Ag2HgSnSe4 in Pmn21, Mo substituting for Ag, 1 in 8 | r²SCAN+D3(BJ) | total spin moment m_s of the cell: 1 μ_B | maximum atom-resolved spin moment: 0.794 μ_B
lithium cadmium aluminum selenide LiCd₂AlSe₄ in I-4, Sn_{Al}, 1 of 5 replaced | vdW-DF | total spin moment m_s of the cell: 0.920 μ_B | maximum atom-resolved spin moment: 0.164 μ_B
Sc3Al3N2O6 in C2/m, Sn substituting for Sc (4-fold site), 1 in 6 | AM05 (remark: doubtful) | total spin moment m_s of the cell: 0.120 μ_B | maximum atom-resolved spin moment: 0.032 μ_B
MoSTe in P6₃mc, N_{S}, 1 of 8 replaced | r²SCAN+D3(BJ) (remark: doubtful: the moment doesn't fit the electron count, so bands are partly filled on this k-mesh) | total spin moment m_s of the cell: 0.558 μ_B | maximum atom-resolved spin moment: 0.134 μ_B
In2Ga4P5As in P3m1, Pb substituting for Ga (site 2 of 4), 1 in 16 | LDA (remark: doubtful) | total spin moment m_s of the cell: 0.435 μ_B | maximum atom-resolved spin moment: 0.049 μ_B
wolframite-type MgMoO₄ in P2/c, Pb_{Mo}, 1 of 4 replaced | MS0 | total spin moment m_s of the cell: 2 μ_B | maximum atom-resolved spin moment: 0.683 μ_B
SiO2 in P1, Sb substituting for Si (site 1 of 4), 1 in 16 | PBEsol | total spin moment m_s of the cell: 1 μ_B | maximum atom-resolved spin moment: 0.195 μ_B
zinc-blende GaN in F-43m, Cu_{Ga}, 1 of 16 replaced | PBEsol | total spin moment m_s of the cell: 2 μ_B | maximum atom-resolved spin moment: 0.647 μ_B
lithium oxide Li₂O in Pnma, Ni_{Li} (3-fold site), 1 of 32 replaced | PBEsol | total spin moment m_s of the cell: 1 μ_B | maximum atom-resolved spin moment: 0.866 μ_B
galena (PbS), Se_{Pb}, 1 of 16 replaced | PBEsol+SOC (remark: doubtful: the moment doesn't fit the electron count, so bands are partly filled on this k-mesh) | total spin moment m_s of the cell: 0.727 μ_B | maximum atom-resolved spin moment: 0.222 μ_B | maximum absolute site-resolved orbital moment m_orb: 0.049 μ_B
strontium silver oxide SrAgO₂ in C2/m, Pt_{Ag} (10-fold site), 1 of 6 replaced | r2SCAN | total spin moment m_s of the cell: 1 μ_B | maximum atom-resolved spin moment: 0.478 μ_B
tantalum oxide Ta₂O₅ in Pmmn, C_{O} (site 3 of 3), dopant: C, 5% | r²SCAN-L | total spin moment m_s of the cell: 0.000 μ_B | maximum atom-resolved spin moment: 0.025 μ_B
In₄Al₂P₃As₃ in P3m1, P_{Al} (q = 0) (site 1 of 2), 48 atoms per supercell | PBEsol (remark: doubtful) | total spin moment m_s of the cell: 0.166 μ_B | maximum atom-resolved spin moment: 0.012 μ_B
Rb2PoBr6 in I4/m, Se substituting for Br (3-fold site), 1 in 24 | r²SCAN+D3(BJ)-ATM | total spin moment m_s of the cell: 1 μ_B | maximum atom-resolved spin moment: 0.662 μ_B
FeCo14Ge in P4/mmm, neutral O interstitial, 32-atom cell | HSE06 | total spin moment m_s of the cell: 56.45 μ_B | maximum atom-resolved spin moment: 3.298 μ_B
sodium nickel vanadium fluoride Na₂NiVF₇ in Imma, v_{F} (q = 0) (next to 1 V), 44 atoms per supercell | r2SCAN (remark: not the ground state) | total spin moment m_s of the cell: 17 μ_B | maximum atom-resolved spin moment: 2.114 μ_B